First-principles data

Rh2FeGa(110) (Fm-3m, No. 225) was studied in DFT-r2SCAN, where its specific surface energy equals 1.9 J/m2.
Zn2AuGaTe4 (I-42m, No. 121) was studied in HSEsol, where its volume equals 28 Å³/atom.